Relaxed structures from a DFT study of the reaction Si-H* + SiH3(NiPr2) → Si-SiH3* + HNiPr2 (ligand exchange on a hydrogen-ended surface) on 4H-SiC(0001), with one H on each top Si atom

They can include metastable forms, forms that only their symmetry keeps from distorting, and reference structures, such as a clean host or a free molecule. Many lattices were held, and may come from another functional. Learned potentials proposed many of the starting structures, and made any amorphous part.

A slab (54 C, 41 H, 1 N and 49 Si atoms), relaxed in r2SCAN+rVV10 with the first 36 atoms held:
145
Lattice="10.6518 0 0 -5.3259 9.2248 0 0 0 30" pbc="T T F"
H 0 0 6
H 5.326 0 6
H 2.663 1.537 6
H 7.989 1.537 6
H 0 3.075 6
H 5.326 3.075 6
H -2.663 4.612 6
H 2.663 4.612 6
H 0 6.15 6
H 5.326 6.15 6
H -2.663 7.687 6
H 2.663 7.687 6
C 0 0 7.098
C 5.326 0 7.098
C 2.663 1.537 7.098
C 7.989 1.537 7.098
C 0 3.075 7.098
C 5.326 3.075 7.098
C -2.663 4.612 7.098
C 2.663 4.612 7.098
C 0 6.15 7.098
C 5.326 6.15 7.098
C -2.663 7.687 7.098
C 2.663 7.687 7.098
Si 3.551 0 7.729
Si 8.877 0 7.729
Si 0.888 1.537 7.729
Si 6.214 1.537 7.729
Si -1.775 3.075 7.729
Si 3.551 3.075 7.729
Si 0.888 4.612 7.729
Si 6.213 4.612 7.729
Si -1.775 6.15 7.729
Si 3.551 6.15 7.729
Si -4.438 7.687 7.729
Si 0.888 7.687 7.729
C 3.551 0 9.616
C 8.877 0 9.616
C 0.888 1.537 9.616
C 6.214 1.537 9.617
C -1.776 3.075 9.616
C 3.551 3.075 9.616
C 0.888 4.612 9.617
C 6.213 4.613 9.616
C -1.775 6.15 9.616
C 3.55 6.15 9.617
C -4.438 7.688 9.616
C 0.888 7.687 9.617
Si 0 0 10.247
Si 5.326 0 10.246
Si 2.663 1.538 10.246
Si 7.989 1.537 10.246
Si 0 3.075 10.246
Si 5.326 3.075 10.246
Si -2.663 4.612 10.246
Si 2.663 4.613 10.247
Si 0 6.15 10.246
Si 5.326 6.15 10.246
Si -2.663 7.688 10.245
Si 2.663 7.687 10.247
C 0 0 12.13
C 5.326 0 12.13
C 2.663 1.538 12.13
C 7.988 1.538 12.131
C 0 3.075 12.13
C 5.326 3.075 12.13
C -2.663 4.612 12.13
C 2.663 4.613 12.13
C 0 6.15 12.13
C 5.325 6.151 12.13
C -2.663 7.688 12.129
C 2.663 7.687 12.131
Si 1.775 0.001 12.764
Si 7.101 0 12.766
Si -0.888 1.538 12.765
Si 4.438 1.537 12.765
Si 1.776 3.075 12.765
Si 7.1 3.075 12.766
Si -0.888 4.613 12.764
Si 4.438 4.613 12.765
Si 1.775 6.15 12.766
Si -3.55 6.15 12.763
Si -0.888 7.688 12.765
Si 4.438 7.688 12.766
C 1.775 0.001 14.656
C 7.101 0.001 14.659
C -0.888 1.538 14.658
C 4.438 1.537 14.657
C 1.775 3.075 14.658
C 7.099 3.075 14.66
C -0.888 4.612 14.656
C 4.438 4.614 14.657
C -3.549 6.151 14.653
C 1.775 6.151 14.659
C -0.888 7.688 14.658
C 4.439 7.687 14.66
Si 0 0.001 15.277
Si 5.326 0 15.276
Si 2.663 1.538 15.274
Si 7.989 1.538 15.276
Si -0.001 3.076 15.275
Si 5.322 3.076 15.275
Si -2.663 4.615 15.27
Si 2.663 4.613 15.276
Si -0.001 6.15 15.276
Si 5.329 6.15 15.276
Si -2.664 7.688 15.273
Si 2.664 7.688 15.277
H 0.002 0.002 16.767
H 5.324 0.001 16.767
H 2.663 1.537 16.765
H 7.992 1.537 16.767
H -0.004 3.077 16.766
H 5.308 3.077 16.765
H -2.661 4.621 16.759
H 2.661 4.606 16.765
H -0.003 6.148 16.767
H 5.346 6.144 16.764
H -2.667 7.689 16.762
H 2.664 7.69 16.768
H 6.962 3.374 18.447
H 3.714 5.733 18.779
H -2.264 5.47 18.947
H 5.197 7.63 19.132
H -2.88 7.108 19.198
H 6.401 1.952 19.344
C 6.719 2.995 19.441
H 4.712 3.699 19.46
C -2.483 6.223 19.707
Si 4.648 6.384 19.73
H 7.634 3.002 20.042
C 5.609 3.826 20.082
N 5.91 5.266 20.058
H -1.546 6.505 20.198
C 7.158 5.691 20.72
H 3.837 6.808 20.913
H 7.589 4.801 21.192
H -4.15 7.643 21.429
H 5.003 2.259 21.465
C 5.279 3.318 21.487
C -3.745 6.708 21.832
H 4.448 3.883 21.918
H 6.141 3.419 22.154
H -2.809 6.956 22.342
H 6.199 6.321 22.569

A slab (54 C, 41 H, 1 N and 49 Si atoms), relaxed in r2SCAN+rVV10 with the first 36 atoms held:
145
Lattice="10.6518 0 0 -5.3259 9.2248 0 0 0 30" pbc="T T F"
H 0 0 6
H 5.326 0 6
H 2.663 1.537 6
H 7.989 1.537 6
H 0 3.075 6
H 5.326 3.075 6
H -2.663 4.612 6
H 2.663 4.612 6
H 0 6.15 6
H 5.326 6.15 6
H -2.663 7.687 6
H 2.663 7.687 6
C 0 0 7.098
C 5.326 0 7.098
C 2.663 1.537 7.098
C 7.989 1.537 7.098
C 0 3.075 7.098
C 5.326 3.075 7.098
C -2.663 4.612 7.098
C 2.663 4.612 7.098
C 0 6.15 7.098
C 5.326 6.15 7.098
C -2.663 7.687 7.098
C 2.663 7.687 7.098
Si 3.551 0 7.729
Si 8.877 0 7.729
Si 0.888 1.537 7.729
Si 6.214 1.537 7.729
Si -1.775 3.075 7.729
Si 3.551 3.075 7.729
Si 0.888 4.612 7.729
Si 6.213 4.612 7.729
Si -1.775 6.15 7.729
Si 3.551 6.15 7.729
Si -4.438 7.687 7.729
Si 0.888 7.687 7.729
C 3.55 0 9.616
C 8.877 0 9.616
C 0.887 1.537 9.617
C 6.214 1.537 9.616
C -1.775 3.075 9.616
C 3.551 3.075 9.616
C 0.888 4.612 9.616
C 6.214 4.612 9.616
C -1.775 6.15 9.616
C 3.551 6.15 9.616
C -4.438 7.687 9.616
C 0.888 7.687 9.616
Si 0 0 10.247
Si 5.326 0 10.246
Si 2.663 1.537 10.246
Si 7.989 1.538 10.245
Si 0 3.075 10.246
Si 5.326 3.075 10.246
Si -2.663 4.612 10.246
Si 2.663 4.612 10.246
Si 0 6.15 10.246
Si 5.326 6.15 10.246
Si -2.663 7.688 10.246
Si 2.663 7.687 10.246
C 0 0 12.131
C 5.326 0 12.128
C 2.663 1.537 12.13
C 7.989 1.538 12.129
C 0 3.075 12.131
C 5.326 3.075 12.13
C -2.663 4.612 12.13
C 2.663 4.612 12.13
C 0 6.149 12.13
C 5.326 6.15 12.13
C -2.663 7.688 12.13
C 2.663 7.687 12.13
Si 1.775 0 12.766
Si 7.101 0.001 12.762
Si -0.888 1.537 12.765
Si 4.438 1.537 12.764
Si 1.776 3.075 12.766
Si 7.102 3.075 12.764
Si -0.888 4.612 12.766
Si 4.438 4.612 12.765
Si -3.55 6.15 12.764
Si 1.775 6.149 12.764
Si -0.887 7.687 12.764
Si 4.438 7.687 12.766
C 1.775 0 14.66
C 7.101 0.002 14.653
C -0.888 1.537 14.656
C 4.438 1.536 14.656
C 1.776 3.076 14.66
C 7.102 3.075 14.657
C -0.888 4.612 14.659
C 4.439 4.611 14.658
C 1.775 6.149 14.656
C -3.55 6.15 14.655
C -0.886 7.687 14.656
C 4.438 7.686 14.66
Si 5.327 0 15.273
Si 10.65 0 15.277
Si 2.664 1.538 15.276
Si 7.989 1.538 15.273
Si -0.001 3.074 15.275
Si 5.326 3.072 15.273
Si 2.663 4.614 15.275
Si 7.987 4.613 15.276
Si 5.329 6.148 15.274
Si 0 6.15 15.275
Si -2.661 7.687 15.275
Si 2.659 7.689 15.269
H 5.329 0 16.763
H 10.642 0.005 16.767
H 2.668 1.542 16.767
H 7.989 1.534 16.764
H -0.002 3.07 16.766
H 5.328 3.065 16.762
H 2.662 4.619 16.767
H 7.983 4.616 16.767
H 5.34 6.139 16.765
H 0.001 6.152 16.766
H -2.654 7.683 16.763
H 2.642 7.697 16.758
H 3.951 6.971 18.401
H 4.296 4.385 18.692
H -4.222 8.116 18.777
H 6.01 4.221 19.092
H 2.891 9.051 19.125
H 1.661 6.989 19.253
C 4.996 4.158 19.501
H 2.389 5.411 19.54
C 3.783 7.112 19.483
H 4.603 9.144 19.527
H -3.156 6.164 19.647
C 3.675 8.612 19.75
H 4.82 3.124 19.818
C 2.441 6.467 19.814
Si -4.163 7.215 19.954
N 4.919 6.542 20.245
C 4.822 5.134 20.665
H 3.425 8.786 20.801
H 2.209 6.565 20.879
H 3.82 4.992 21.082
H -3.636 8.002 21.101
H 6.842 4.889 21.46
C 5.801 4.835 21.795
H 5.637 3.822 22.171
H 5.665 5.538 22.621

A slab (54 C, 41 H, 1 N and 49 Si atoms), relaxed in r2SCAN+rVV10 with the first 36 atoms held:
145
Lattice="10.6518 0 0 -5.3259 9.2248 0 0 0 30" pbc="T T F"
H 0 0 6
H 5.326 0 6
H 2.663 1.537 6
H 7.989 1.537 6
H 0 3.075 6
H 5.326 3.075 6
H -2.663 4.612 6
H 2.663 4.612 6
H 0 6.15 6
H 5.326 6.15 6
H -2.663 7.687 6
H 2.663 7.687 6
C 0 0 7.098
C 5.326 0 7.098
C 2.663 1.537 7.098
C 7.989 1.537 7.098
C 0 3.075 7.098
C 5.326 3.075 7.098
C -2.663 4.612 7.098
C 2.663 4.612 7.098
C 0 6.15 7.098
C 5.326 6.15 7.098
C -2.663 7.687 7.098
C 2.663 7.687 7.098
Si 3.551 0 7.729
Si 8.876 0 7.729
Si 0.888 1.537 7.729
Si 6.214 1.537 7.729
Si -1.775 3.075 7.729
Si 3.551 3.075 7.729
Si 0.888 4.612 7.729
Si 6.214 4.612 7.729
Si -1.775 6.15 7.729
Si 3.551 6.15 7.729
Si -4.438 7.687 7.729
Si 0.888 7.687 7.729
C 3.551 0 9.616
C 8.877 0 9.616
C 0.888 1.538 9.617
C 6.214 1.537 9.617
C -1.775 3.075 9.617
C 3.551 3.075 9.616
C 0.888 4.612 9.617
C 6.214 4.612 9.617
C -1.775 6.15 9.616
C 3.551 6.15 9.617
C -4.438 7.687 9.617
C 0.888 7.687 9.616
Si 0 0 10.246
Si 5.326 0 10.246
Si 2.663 1.538 10.246
Si 7.989 1.538 10.246
Si 0 3.075 10.246
Si 5.326 3.075 10.246
Si -2.663 4.613 10.247
Si 2.664 4.612 10.246
Si 0 6.15 10.246
Si 5.327 6.15 10.246
Si -2.662 7.687 10.246
Si 2.664 7.687 10.246
C 0.001 0 12.13
C 5.326 0 12.129
C 2.663 1.538 12.129
C 7.99 1.538 12.129
C 0.001 3.075 12.13
C 5.327 3.075 12.13
C -2.663 4.613 12.13
C 2.664 4.612 12.13
C 0 6.15 12.13
C 5.326 6.15 12.13
C -2.662 7.687 12.13
C 2.663 7.687 12.13
Si 1.776 0 12.764
Si 7.101 0.001 12.763
Si -0.887 1.538 12.764
Si 4.439 1.537 12.764
Si 1.776 3.076 12.765
Si 7.102 3.075 12.765
Si -0.888 4.613 12.765
Si 4.439 4.613 12.765
Si 1.776 6.149 12.764
Si -3.55 6.15 12.766
Si -0.887 7.688 12.765
Si 4.439 7.688 12.765
C 1.776 0.001 14.656
C 7.101 0.001 14.655
C -0.887 1.539 14.657
C 4.438 1.536 14.655
C 1.776 3.076 14.657
C 7.102 3.075 14.657
C -0.888 4.613 14.658
C 4.44 4.613 14.657
C 1.776 6.149 14.656
C -3.551 6.15 14.659
C -0.887 7.687 14.658
C 4.439 7.689 14.658
Si 0.002 0.002 15.273
Si 5.326 0 15.274
Si 2.664 1.538 15.274
Si 7.99 1.538 15.273
Si 0.001 3.076 15.274
Si 5.326 3.073 15.272
Si -2.663 4.612 15.276
Si 2.665 4.613 15.276
Si 0 6.15 15.274
Si 5.325 6.151 15.277
Si -2.663 7.688 15.274
Si 2.662 7.688 15.268
H 0.007 0.006 16.762
H 5.329 0.001 16.765
H 2.665 1.539 16.764
H 7.99 1.534 16.765
H 0.002 3.076 16.765
H 5.326 3.065 16.76
H 2.67 4.614 16.765
H 7.987 4.612 16.766
H 0 6.149 16.764
H 5.321 6.154 16.768
H -2.665 7.689 16.765
H 2.653 7.691 16.757
H 4.105 7.947 18.495
H 1.775 6.632 18.756
H 5.828 4.466 18.878
H 1.581 4.892 18.999
H 3.659 3.372 19.06
C 1.563 5.863 19.503
C 4.308 8.167 19.545
H 5.033 8.984 19.594
H 5.791 6.658 19.75
Si 4.652 4.234 19.752
H 0.552 6.024 19.891
H 3.381 8.523 20.006
N 3.966 5.769 20.1
C 4.855 6.931 20.254
C 2.596 5.905 20.626
H 5.133 3.454 20.933
H 2.534 6.891 21.101
H 2.301 3.853 21.287
C 2.283 4.867 21.702
C 5.187 7.227 21.718
H 5.896 8.056 21.796
H 1.285 5.03 22.118
H 5.629 6.35 22.2
H 4.29 7.507 22.278
H 3.011 4.914 22.516

A slab (48 C, 26 H and 49 Si atoms), relaxed in r2SCAN+rVV10 with the first 36 atoms held:
123
Lattice="10.6518 0 0 -5.3259 9.2248 0 0 0 30" pbc="T T F"
H 0 0 6
H 5.326 0 6
H 2.663 1.537 6
H 7.989 1.537 6
H 0 3.075 6
H 5.326 3.075 6
H -2.663 4.612 6
H 2.663 4.612 6
H 0 6.15 6
H 5.326 6.15 6
H -2.663 7.687 6
H 2.663 7.687 6
C 0 0 7.098
C 5.326 0 7.098
C 2.663 1.537 7.098
C 7.989 1.537 7.098
C 0 3.075 7.098
C 5.326 3.075 7.098
C -2.663 4.612 7.098
C 2.663 4.612 7.098
C 0 6.15 7.098
C 5.326 6.15 7.098
C -2.663 7.687 7.098
C 2.663 7.687 7.098
Si 3.551 0 7.729
Si 8.877 0 7.729
Si 0.888 1.537 7.729
Si 6.214 1.537 7.729
Si -1.775 3.075 7.729
Si 3.551 3.075 7.729
Si 0.888 4.612 7.729
Si 6.213 4.612 7.729
Si -1.775 6.15 7.729
Si 3.551 6.15 7.729
Si -4.438 7.687 7.729
Si 0.888 7.687 7.729
C 3.55 0 9.616
C 8.877 0 9.616
C 0.887 1.537 9.617
C 6.214 1.538 9.616
C -1.775 3.077 9.616
C 3.551 3.075 9.616
C 0.889 4.612 9.617
C 6.213 4.614 9.617
C -1.775 6.15 9.616
C 3.552 6.15 9.617
C -4.439 7.687 9.617
C 0.889 7.687 9.616
Si 0 -0.001 10.248
Si 5.326 0 10.242
Si 2.662 1.538 10.245
Si 7.99 1.538 10.245
Si 0 3.075 10.246
Si 5.326 3.076 10.246
Si -2.664 4.614 10.248
Si 2.665 4.612 10.247
Si 0.001 6.149 10.244
Si -2.663 7.687 10.246
Si 2.664 7.687 10.247
Si 5.326 6.15 10.25
C 5.326 0 12.123
C 2.662 1.538 12.127
C 7.99 1.539 12.127
C 0.001 3.075 12.13
C 5.326 3.076 12.131
C -2.664 4.615 12.133
C 2.666 4.613 12.132
C 0.001 6.148 12.127
C 5.326 6.151 12.136
C -2.663 7.687 12.131
C 2.664 7.687 12.131
C 5.325 9.223 12.133
Si 1.775 0.001 12.764
Si 7.101 0.003 12.758
Si -0.887 1.537 12.764
Si 4.437 1.536 12.758
Si 1.777 3.076 12.764
Si 7.102 3.076 12.764
Si -0.888 4.613 12.764
Si 4.441 4.615 12.774
Si 1.776 6.149 12.764
Si -3.553 6.152 12.774
Si -0.885 7.687 12.757
Si 4.439 7.685 12.774
C 7.099 0.007 14.645
C 4.435 1.532 14.646
C -0.88 7.687 14.645
C 1.775 0.002 14.655
C -0.886 1.538 14.657
C 1.776 3.076 14.658
C 7.102 3.076 14.656
C -0.888 4.612 14.657
C 4.442 4.611 14.673
C 1.776 6.15 14.655
C -3.55 6.155 14.672
C 4.435 7.687 14.673
Si 0.001 0.002 15.275
Si 5.327 0 15.265
Si 2.664 1.538 15.271
Si 7.989 1.538 15.271
Si 0.001 3.076 15.274
Si 5.326 3.061 15.269
Si -2.662 4.612 15.274
Si 2.663 4.613 15.274
Si 0 6.151 15.27
Si 5.327 6.151 15.335
Si -2.65 7.695 15.268
Si 2.651 7.696 15.269
H 0.007 0.007 16.767
H 2.671 1.539 16.761
H 7.987 1.532 16.761
H 5.329 3.01 16.753
H 0 3.076 16.764
H 2.654 4.615 16.766
H 7.992 4.605 16.766
H -0.004 6.156 16.76
H -2.608 7.724 16.753
H 2.605 7.718 16.753
H 0.001 9.224 16.755
Si 5.327 6.151 17.725
H 5.226 4.769 18.251
H 6.573 6.755 18.25
H 4.18 6.929 18.25

A slab (48 C, 26 H and 49 Si atoms), relaxed in r2SCAN+rVV10 with the first 36 atoms held:
123
Lattice="10.6518 0 0 -5.3259 9.2248 0 0 0 30" pbc="T T F"
H 0 0 6
H 5.326 0 6
H 2.663 1.537 6
H 7.989 1.537 6
H 0 3.075 6
H 5.326 3.075 6
H -2.663 4.612 6
H 2.663 4.612 6
H 0 6.15 6
H 5.326 6.15 6
H -2.663 7.687 6
H 2.663 7.687 6
C 0 0 7.098
C 5.326 0 7.098
C 2.663 1.537 7.098
C 7.989 1.537 7.098
C 0 3.075 7.098
C 5.326 3.075 7.098
C -2.663 4.612 7.098
C 2.663 4.612 7.098
C 0 6.15 7.098
C 5.326 6.15 7.098
C -2.663 7.687 7.098
C 2.663 7.687 7.098
Si 3.551 0 7.729
Si 8.876 0 7.729
Si 0.888 1.537 7.729
Si 6.214 1.537 7.729
Si -1.775 3.075 7.729
Si 3.551 3.075 7.729
Si 0.888 4.612 7.729
Si 6.214 4.612 7.729
Si -1.775 6.15 7.729
Si 3.551 6.15 7.729
Si -4.438 7.687 7.729
Si 0.888 7.687 7.729
C 3.551 -0.001 9.616
C 8.877 0 9.616
C 0.887 1.537 9.616
C 6.214 1.538 9.617
C -1.776 3.076 9.616
C 3.551 3.075 9.616
C 0.889 4.612 9.617
C 6.214 4.613 9.617
C -1.775 6.15 9.616
C 3.552 6.15 9.618
C -4.438 7.687 9.617
C 0.889 7.687 9.616
Si 5.326 0 10.245
Si 2.663 1.537 10.245
Si 7.989 1.538 10.245
Si 0 3.075 10.245
Si 5.326 3.076 10.247
Si -2.663 4.613 10.247
Si 2.665 4.612 10.247
Si 0.001 6.15 10.245
Si 5.326 6.15 10.25
Si -2.663 7.686 10.247
Si 2.665 7.687 10.247
Si -5.326 9.224 10.247
C 5.326 0 12.127
C 2.663 1.537 12.127
C 7.989 1.538 12.128
C 0.001 3.075 12.127
C 5.326 3.076 12.131
C -2.664 4.614 12.132
C 2.666 4.613 12.131
C 0.001 6.15 12.127
C 5.326 6.15 12.136
C -2.663 7.686 12.131
C 2.665 7.687 12.132
C -5.326 9.223 12.132
Si 1.776 0.001 12.763
Si 7.101 0.001 12.761
Si -0.887 1.538 12.761
Si 4.439 1.537 12.761
Si 1.776 3.075 12.762
Si 7.102 3.075 12.763
Si -0.887 4.613 12.761
Si 4.44 4.615 12.774
Si 1.776 6.15 12.763
Si 7.099 6.15 12.774
Si -0.887 7.687 12.761
Si 4.44 7.685 12.774
C 1.776 0.001 14.653
C 7.1 0.003 14.652
C -0.888 1.54 14.652
C 4.438 1.534 14.652
C 1.775 3.073 14.653
C 7.102 3.074 14.653
C -0.885 4.612 14.652
C 4.439 4.612 14.672
C -3.55 6.15 14.672
C 1.775 6.15 14.653
C -0.885 7.687 14.652
C 4.439 7.688 14.672
Si 0.002 0.007 15.272
Si 5.327 -0.001 15.27
Si 2.664 1.538 15.271
Si 7.99 1.537 15.27
Si 0.001 3.075 15.27
Si 5.327 3.067 15.271
Si -2.657 4.608 15.271
Si 2.657 4.611 15.271
Si 0 6.15 15.27
Si 5.327 6.15 15.335
Si -2.657 7.692 15.27
Si 2.657 7.69 15.271
H 0.015 0.031 16.76
H 2.666 1.54 16.761
H 7.991 1.535 16.76
H 5.339 3.042 16.759
H 0.001 3.076 16.76
H -2.643 4.585 16.76
H 2.63 4.609 16.76
H -0.002 6.15 16.76
H -2.642 7.716 16.759
H 2.629 7.692 16.759
H 0.001 9.224 16.76
Si 5.326 6.15 17.727
H 4.642 4.944 18.251
H 6.712 6.161 18.252
H 4.623 7.345 18.251
